Computed values

We ran DFT-PBEsol on the monoclinic MgSiPAs(010) surface [Cc, monoclinic] (d_slab = 8.3 Å) and found that its γ_surf is 0.80 J/m^2.
When the tetragonal ScY2Ge2(100) surface [P4/mbm, tetragonal] (d_slab = 7.3 Å) is calculated with r²SCAN+SOC (remark: doubtful: it includes the strain energy of another functional's geometry), the γ_surf is 1.58 J/m^2.
We ran BEEF-vdW on the hexagonal scandium polonide(11-20) surface [P63/mmc, hexagonal] (d_slab = 8.0 Å) (remark: doubtful: it includes the strain energy of another functional's geometry) and found that its γ_surf is 0.39 J/m^2.
When the (11-20) surface of HgSbAs [P3m1] (4.0 Å film) is calculated with r²SCAN+SOC (remark: doubtful: it includes the strain energy of another functional's geometry), the γ_surf is 0.18 J/m^2.
When the (110) surface of V2Cr2GaSe8 [Imm2] (15.1 Å film) is calculated with r²SCAN+rVV10 (remark: doubtful: it includes the strain energy of another functional's geometry), the γ_surf is 0.43 J/m^2.
When the tetragonal Ir2SrAs2(100) surface [I4/mmm, tetragonal] (d_slab = 4.0 Å) is calculated with DFT (LDA) (remark: doubtful: it includes the strain energy of another functional's geometry), the γ_surf is 1.30 J/m^2.
We ran DFT-r2SCAN on the (100) surface of Au2Cu2SnBi [I4mm] (8.4 Å film) and found that its γ_surf is 0.79 J/m^2.
We ran DFT-PBEsol on the monoclinic AuLiS2(010) surface [C2/m, monoclinic] (d_slab = 12.4 Å) and found that its γ_surf is 1.03 J/m^2.
We ran vdW-DF2 on the monoclinic HgAg2SiSe3Te(010) surface [Cm, monoclinic] (d_slab = 12.5 Å) (remark: doubtful: it includes the strain energy of another functional's geometry) and found that its γ_surf is 0.28 J/m^2.
We ran DFT-PBEsol on the (100) surface of ZrCuGeAs [P4/nmm] (7.4 Å film) and found that its γ_surf is 1.63 J/m^2.
When the monoclinic Cu2LaF6(110) surface [C2/m, monoclinic] (d_slab = 3.7 Å) is calculated with DFT-r2SCAN, the γ_surf is 0.34 J/m^2.
When the (10-11) surface of RhPt [R-3m] (9.4 Å film) is calculated with DFT-PBEsol, the γ_surf is 2.36 J/m^2.
When the (0001) surface of Cr2Mn [P-3m1] (12.2 Å film) is calculated with MACE-MPA-0 (machine-learned potential), the γ_surf is 3.44 J/m^2.
We ran PET-OMAD-S (machine-learned potential) on the monoclinic lead metastannate(100) surface [C2/m, monoclinic] (d_slab = 18.8 Å) and found that its γ_surf is 0.36 J/m^2.
We ran DFT-PBEsol on the tetragonal Sn4MnTe5(110) surface [I4, tetragonal] (d_slab = 20.7 Å) (remark: not the ground state) and found that its γ_surf is 0.32 J/m^2.
When the (001) surface of WPt12 [Im-3] (7.4 Å film) is calculated with DFT-HSE06 (remark: doubtful: it includes the strain energy of another functional's geometry), the γ_surf is 1.83 J/m^2.